(110)-oriented monoclinic K3 Sb2 surface [C2/c, monoclinic], 6.4 Å slab by r2SCAN -> electron affinity (EA) 1.34 eV
tetragonal Ag1 Au2 [I4_1/amd, tetragonal], V_Ag^0, 24-atom supercell by r2SCAN -> avg. 1NN radial relaxation around the defect (+ outward, − inward) -0.042 Å, max. displacement of host atoms 0.083 Å
HfZrPd4In2 [P-6m2], neutral Zr vacancy, 32-atom cell by rMS-RPBEl -> density of states within about 0.4 eV of the Fermi energy 0.597 states/eV per atom
rhombohedral Ag4 Al3 Co1 [R3m, rhombohedral], V_Co^0, 32-atom supercell by PBEsol+DMFT -> long-time d-shell moment in the paramagnet (maximum over sites) 0.301 Bohr magnetons, max. instantaneous d moment 1.341 Bohr magnetons
cubic Ti1 V3 [Fm-3m, cubic], Hf_Ti, 1/8 substitution by PBEsol+DMFT -> long-time d-shell moment in the paramagnet (maximum over sites) 0.640 Bohr magnetons, max. instantaneous d moment 2.036 Bohr magnetons
Ga3 Rh1 Sn2 Y3, (10-10)-oriented slab, ~12 Å thick, indexed on the ordered crystal's axes by PBEsol -> density of states within about 0.2 eV of the Fermi energy 0.517 states/eV per atom
Cs2TeCl4Br2 [I4/mmm], neutral Cs vacancy, 36-atom cell by PBEsol+D3(BJ) -> calculated largest energy gap near the Fermi level 2.278 eV, calculated E_LUMO − E_HOMO 0.000 eV
ThP2S6 [P42/m], neutral O interstitial, 36-atom cell by HSE06 -> max. displacement of host atoms 0.802 Å
CsBeBr3 [Cmc21], (010) surface, 21.4 Å film by r2SCAN (remark: doubtful: the cells may differ in a second way, such as a distortion that only some of them made, so their differences needn't come from the stated change) -> slab thickness d between the centres of the outermost atoms 18.50 Å
tetragonal Al1 Zn1 [P4/nmm, tetragonal], Zn_Al^0, 32-atom supercell, Zn-rich conditions by optB88-vdW (remark: doubtful: it includes the strain energy of another functional's geometry) -> ΔEf -0.10 eV
monoclinic Cd2 Pb4 S3 Se3 [C2/m, monoclinic] by MS1 (remark: doubtful: it includes the strain energy of another functional's geometry) -> heat of formation -0.47 eV atom⁻¹
(10-10)-oriented trigonal Co1 Ni3 Pt2 surface [P-3m1, trigonal], 6.8 Å slab by HSE12s (remark: doubtful: the run may have ended in a false, metastable or unconverged electronic or spin state) -> magnetic moment 0.98 Bohr magnetons per atom
(101)-oriented tetragonal Al1 Sb2 Ti5 surface [I4/mcm, tetragonal], 11.5 Å slab by HSE06 -> density of states within about 0.2 eV of the Fermi energy 0.529 states/eV per atom
In2Ga4Te5Se [Cm], sheet, 1 layer by rVV10 (remark: doubtful) -> ionisation energy 5.22 eV
cubic Ba3 Ca1 O4 [Pm-3m, cubic] by PBEsol -> isotropic Poisson ratio (VRH) 0.282, longitudinal sound speed in the polycrystalline material 5.007 km s⁻¹, isotropic aggregate VS 2.757 km s⁻¹, elastic-constant Debye temperature TD 341.4 K
tetragonal Al1 Ni1 S2 [I-42d, tetragonal] by HSE06 -> magnetic moment 0.25 Bohr magnetons per atom
Pt2In3 [P-3m1], Be substituting for In (11-fold site), 1 in 18 by rMS-RPBEl (remark: doubtful) -> energy of substitution 0.69 eV
Cr3Si-type trimolybdenum silicide, W_Si, 1/8 substitution by HSE06 (remark: doubtful: it includes the strain energy of another functional's geometry) -> energy of substitution 2.67 eV
cubic arsenic monoselenide (AsSe) [Fm-3m, cubic] by PBEsol -> calculated E_gap 0.00 eV; vs experiment: AsSe (amorphous): optical gap = 1.55 eV (298 K, photon energy where absorption coefficient is about 8 cm-1, optical transmission)
Ta4C2SiGe [P-6m2], neutral Ge-on-Si antisite, 32-atom cell by MGGAC -> density of states within about 0.4 eV of the Fermi energy 0.316 states/eV per atom
(001)-oriented orthorhombic Ag1 Sc1 Se2 surface [P2_12_12_1, orthorhombic], 13.1 Å slab by r2SCAN -> ionisation energy 6.08 eV
orthorhombic N4 Nb1 Ti1 W2 [Pmm2, orthorhombic], V_W^0 (site 1 of 2), 32 atoms per supercell, pure elements as reference by PET-OMAD-S (machine-learned potential) -> ΔEf -0.51 eV
Ca2 O4 V1, (010)-oriented slab, ~14 Å thick, indexed on the ordered crystal's axes by PBEsol -> magnetic moment 0.14 Bohr magnetons per atom
monoclinic Mo1 Nb1 Se2 Te2 [Cm, monoclinic], freestanding sheet, 1-layer by r2SCAN+D3(BJ) -> energy of cleavage 0.51 J/m²
Cr5Al [P4/mmm], (110) surface, 8.1 Å film by r2SCAN+rVV10 (remark: doubtful) -> magnetic moment 1.72 Bohr magnetons per atom
L12 MnNi3 [Pm-3m], Nb substituting for Ni, 1 in 24 by PBEsol -> energy of substitution 0.05 eV
orthorhombic As2 Au1 Ba1 Pt1 [Cmme, orthorhombic], Sr_Ba, 1/6 substitution by r2SCAN -> a 6.513 Å, cell length b 6.516 Å, c-axis length 10.27 Å, doped-site bond distance d_avg, averaged over the 18 nearest neighbours 3.489 Å, ΔV/V (per-atom volumes) -0.696 %
InAuZrTe3 [P-1], Hg substituting for In, 1 in 6 by AM05 (remark: doubtful: it includes the strain energy of another functional's geometry) -> energy of substitution 0.36 eV
InAl3N4 [Pm], neutral N vacancy (site 4 of 8), 32-atom cell, from the pure elements by r2SCAN+D3(BJ) (remark: doubtful: it includes the strain energy of another functional's geometry) -> ΔEf 3.87 eV
CsCl-type CsH [Pm-3m], (110) surface, 15.8 Å film by r2SCAN+D3(BJ) (remark: doubtful: the cell, or its vacuum, may be too small for this result) -> electron affinity (EA) 0.38 eV
triclinic Cu3 Fe1 Ni2 Pd1 [P1, triclinic] by r2SCAN -> density of states within about 0.4 eV of the Fermi energy 0.662 states/eV per atom, spin polarization ratio near the Fermi energy -53.08 %, maximum atom-resolved spin moment 3.243 Bohr magnetons, enthalpy of mixing ΔH_mix from the P-1 end members PdCu4Ni2 and PdFe4Ni2 5.471 meV/atom
orthorhombic uranium monosilicide (USi) [Pnma, orthorhombic], (010) face, 3.5 Å slab by SevenNet-l3i5 (machine-learned potential) -> specific surface energy 1.19 J/m²